DFT results

Mg3B2N4 (No. 134) by hybrid DFT (HSE06) → formation energy per atom -0.88 eV atom⁻¹
YbPtInGa (No. 36), (010) surface plane by RPBE → hydrogen adsorption energy calculated with the RPBE functional -0.09 eV
Hf3WC4 (No. 65), (100) surface plane by DFT (r2SCAN) → γ_surf 1.77 J m⁻²
MoGe2 (No. 180) by DFT (r2SCAN) → elastic shear modulus 117 GPa, modulus of elasticity in tension 288 GPa
TiTaO4 (No. 10), (001) surface plane by r2SCAN+rVV10 → E_vac − E_VBM 4.81 eV
ScGaTe3 (No. 62) by DFT (r2SCAN) → elastic shear modulus 15 GPa, modulus of elasticity in tension 37 GPa
ZrSiSe (No. 139) by r2SCAN+rVV10 → elastic shear modulus 53 GPa, modulus of elasticity in tension 123 GPa
W2Te3Se (No. 187) by the study of doping limits (r2SCAN+rVV10, against HSE06's band edges) → p-type doping limit above the VBM -1.56 eV
Ta15C13 (No. 12), (133) surface plane by DFT (r2SCAN) → γ_surf 1.88 J m⁻²
Mg18Ti6O23 (No. 47) by DFT (r2SCAN) → formation energy per atom -2.83 eV atom⁻¹
rock-salt MnN, (100) surface plane by RPBE → hydrogen adsorption energy calculated with the RPBE functional 0.07 eV, ΔE_ads(OH) at the RPBE level 0.49 eV, RPBE adsorption energy difference ΔE_H − ΔE_OH -0.43 eV
Bi2HgO4 (No. 2) by r2SCAN+rVV10 → mean atomic volume 17.4 Å3/atom